DFT results

SevenNet-l3i5+D3(BJ) (machine-learned potential) gives LiBiO2 (space group P4mm) an E_f of -1.50 eV/atom. PET-OMAD-S (machine-learned potential) gives C₂Ge₂Si₃Sn (space group P3m1, #156) a lowest ω_opt(Γ) (< 0 if imaginary) of 64.56 cm-1. DFT-PBE predicts that MgSSnTe (space group P4/mmm, #123) (under 1.5 GPa) has a relative change in volume ΔV/V0 of -2.821 %. DFT (r2SCAN) gives Cr₂O₆Se (space group P4₂/mnm, #136) a maximum local spin moment of 2.750 μ_B. DFT-PBE gives Au₄Zr (space group Pnma, #62) (under +2.25% shear between [100] and [010]) an average nearest-neighbor distance ⟨dNN⟩ of 2.872 Å, a minimum first-shell coordination distance d_min of Au of 2.838 Å and a distance from Au to its farthest first-shell neighbor of 3.053 Å. hybrid DFT (HSE06) predicts that O₅PbSe₂ (space group P2₁/c, #14) has a theoretical energy band gap of 4.24 eV. DFT-PBE gives CoO₄V (space group Cmmm, #65) a distance from O to its farthest first-shell neighbor of 1.902 Å. WC predicts that TiAl (space group R-3m) (remark: doubtful: it includes the strain energy of another functional's geometry) has a total energy with respect to the P6̄m2 structure of 64.97 meV atom⁻¹.